First-principles data

* Bi4Se3S5 (Cm): DFT-LDA (remark: doubtful: it includes the strain energy of another functional's geometry) mixing energy relative to BiSe2 and BiS2 in the C2/m structure 11.07 meV atom⁻¹